When a C atom (in C2CoNO3; bonded to O and Co; one of 2 alike) of reacted Co(CO)3(NO) (split into C2CoNO3 (on Co and Si) and CO (on Co)) on clean Si-Co-Si trilayer-terminated CoSi2(111) (surface coverage 0.91 nm⁻²) is calculated with PBEsol ΔSCF on r²SCAN+rVV10 geometries (remark: not checked against measurements; other products may be lower), the binding-energy shift ΔEb of the C 1s photoemission peak after adding the work function of the surface without adsorbates, taking C attached to O and Co in gas-phase Co(CO)3(NO) as zero is -2.25 eV.
When Sn(S) in 2H-MoS2 is calculated with DD-RSH-CAM, the zero-phonon line energy E_ZPL for capture of an electron by the defect with charge 0 is 0.82 eV, the relaxation energy E_rel (electron capture, initial charge 0) is 0.15 eV, the average phonon energy ⟨ħω⟩ for electron trapping at a defect of charge 0 is 25 meV, the lower bound on the Huang–Rhys factor S for electron capture in charge state 0 is 6.0, the configuration-coordinate crossing-point barrier for electron capture by the 0 charge state is 0.76 eV and the photoluminescence peak energy for radiative recombination of a conduction-band electron with the defect in charge state 0 is 0.67 eV.
When scandium-doped wurtzite AlN (33.3% of cation sites) ((0001) monodomain film, in-plane biaxial strain +3%, a single quasi-random Al32Sc16N48 configuration) is calculated with r²SCAN+rVV10 (remark: not checked against measurements; functionals disagree widely), the d33,f (clamped film, out-of-plane) is 26.72 pm/V.
We ran ωB97M-V//ωB97X-D3(BJ) on the gas-phase dissociation YMe⁺ → Y + CH3⁺ (remark: not checked against measurements; an atom's spin-orbit lowering may be too small) and found that its 0 K dissociation energy is 6.40 eV.